First-principles data

| compound | space group | theory | formation energy per atom [eV per atom] |
|---|---|---|---|
| cubic TiNbMn₂ | Fm3̄m, #225 | DFT (r2SCAN) | -0.1 |
| orthorhombic Sc₃Au₄Zn₂ | Amm2, #38 | DFT (r2SCAN) | -0.7 |
| orthorhombic BaRh₂O₄ | Pmmn, #59 | DFT (r2SCAN) | -1.6 |
| orthorhombic Zr₅Ge₄ | Pnma, #62 | DFT (r2SCAN) | -0.9 |
| monoclinic Cs₃Fe₂Cl₈ | C2/m, #12 | r2SCAN+U+rVV10 | -1.7 |
| triclinic V₂OF₅ | P1, #1 | r2SCAN+U | -3.0 |
| tetragonal Sr₂TaO₄ | I4/mmm, #139 | DFT (r2SCAN) | -3.1 |
| tetragonal Zr₄NiAg | P4/mcc, #124 | DFT (r2SCAN) | -0.1 |
| rhombohedral Ti₃Ru₄Zn | R3̄m, #166 | DFT (r2SCAN) | -0.7 |
| monoclinic Cs₂Rb₂RuO₄ | C2/m, #12 | DFT (r2SCAN) | -1.4 |
| triclinic C₇H₆Cl₂N₂S | P1̄, #2 | r2SCAN+rVV10 | -0.1 |
| orthorhombic Sc₁₂Co₅In | Immm, #71 | DFT (r2SCAN) | -0.2 |
| monoclinic Y₂Ir₃Al₉ | C2/c, #15 | DFT (r2SCAN) | -0.9 |
| tetragonal CrFe₂Pt | I4/mmm, #139 | DFT (r2SCAN) | -0.2 |
| triclinic YAg₂CuF₈ | P1̄, #2 | r2SCAN+U | -2.4 |
| cubic Rb₂LiScCl₆ | Fm3̄m, #225 | r2SCAN+rVV10 | -2.4 |
| orthorhombic ErCuO₃ | Pbcm, #57 | DFT (r2SCAN) | -2.3 |
| tetragonal Zr₂CrIn | P4/mmm, #123 | DFT (r2SCAN) | -0.1 |
| KNa5Bi2 | P3m1 | r2SCAN+rVV10 | -0.5 |
| Y2Pd5Ge3 | Cmc21 | DFT (r2SCAN) | -0.8 |
| monoclinic Na₂PuSbSe₄ | P2/m, #10 | r2SCAN+rVV10 | -1.2 |
| rhombohedral Rb₂Zr(IO₃)₆ | R3̄, #148 | DFT (r2SCAN) | -1.0 |
| trigonal YPd₃Cu₈ | P3m1, #156 | DFT (r2SCAN) | -0.2 |
| triclinic Li₂CdW₂O₈ | P1̄, #2 | DFT (r2SCAN) | -2.3 |
| Sc2Zn3Al3 | Pm | DFT (r2SCAN) | -0.4 |
| hexagonal Sr₂Ca₃Ga₅Si₅ | P6̄m2, #187 | DFT (r2SCAN) | -0.5 |
| monoclinic Zr₃Au₂Zn₄ | C2/m, #12 | DFT (r2SCAN) | -0.5 |
| trigonal Ca₂Pt₇Si₁₂ | P3̄, #147 | DFT (r2SCAN) | -0.6 |
| SrIn2Sn | P4/mmm | DFT (r2SCAN) | -0.4 |
| orthorhombic SeOF₂ | Pca2₁, #29 | r2SCAN+rVV10 | -1.5 |
| monoclinic Ba₂Ni(BO₃)₂ | C2/m, #12 | r2SCAN+U | -2.7 |
| tetragonal RhPtGa₂ | P4/mmm, #123 | DFT (r2SCAN) | -0.6 |